Calculated properties

At the scalar-relativistic r²SCAN level, a neutral O atom interacting with a neutral Ag atom in vacuum (lowest-lying state found, classical elastic scattering, repulsive part of the interaction, Ag initially at rest, vs. O lab kinetic energy) (remark: not checked against measurements) shows a −(1/N)(dE/dx)_n at E = 115 eV of 71.2 eV Å², a −(1/N)(dE/dx)_n at E = 344 eV of 127 eV Å², a −(1/N)(dE/dx)_n at E = 1148 eV of 217 eV Å² and a −(1/N)(dE/dx)_n at E = 3445 eV of 298 eV Å². According to scalar-relativistic r²SCAN, a neutral Ne atom interacting with a neutral Au atom in vacuum (lowest-lying state found, classical elastic scattering, repulsive part of the interaction, Au initially at rest, vs. Ne lab kinetic energy) (remark: not checked against measurements) has a −(1/N)(dE/dx)_n at E = 110 eV of 65.8 eV Å², a −(1/N)(dE/dx)_n at E = 331 eV of 120 eV Å², a −(1/N)(dE/dx)_n at E = 1102 eV of 206 eV Å² and a −(1/N)(dE/dx)_n at E = 3307 eV of 306 eV Å².